Simulation summary

* the gas-phase dissociative ionization e⁻ + ZnEt2(OMe2) → ZnEt2⁺ + Me2O + 2 e⁻: ωB97M-V//ωB97X-D3(BJ) (remark: not checked against measurements) thermodynamic energy threshold E$_{thr}$ at 0 K 8.49 eV